Computed values

compound; symmetry; system; theory; result
Pt3Si3Ti2Zr(11-20); No. 156; 6.3 Å thick; DFT (PBEsol); surface formation energy 2.2 J/m²
Ge4S2SnTe3; No. 8; neutral Te-site vacancy (VTe) (site 2 of 3), 30-atom supercell; revTPSS; calculated energy gap between occupied and unoccupied states 0.000 eV
Al2Co5Ir; No. 38; Pt substituting for Ir (PtIr), 1 in every 4 substituted; DFT (PBEsol); substitution energy E_sub -0.4 eV
BaMg2O3(100); No. 71; 7.1 Å thick; DFT (PBEsol); IP 4.5 eV